First-principles data

Compound  Space group  Method  Result
LaMnGe  P4/nmm, no. 129  PBEsol  plasma energy (carriers by spin, each) 1.1 eV; states at Fermi level (carriers by spin, each) 0.22 per eV per atom; electron phonon coupling lambda (carriers by spin, each) 0.24; transport electron phonon coupling (carriers by spin, each) 0.25
Ba₃Ga₂Al₃  P6₃/mmc, no. 194  r2SCAN  plasma energy 2.7 eV; root mean square Fermi speed 0.40 ×10⁶ m/s; coupling weighted logarithmic mean phonon energy 12 meV; coupling weighted root mean square phonon energy 16 meV; lambda times mean square phonon energy 160 meV²; phonon energy below which half of lambda lies 12 meV
A15 Mo3Al  Pm-3n  r2SCAN  plasma energy 4.2 eV; root mean square Fermi speed 0.50 ×10⁶ m/s; states of both spins at Fermi level 0.41 per eV per atom; electron phonon coupling lambda 0.33; transport electron phonon coupling 0.34; phonon energy below which half of the transport coupling lies 24 meV
MgAl₂  I4₁/amd, no. 141  r2SCAN  plasma energy (a) 9.1 eV; plasma energy (c) 8.5 eV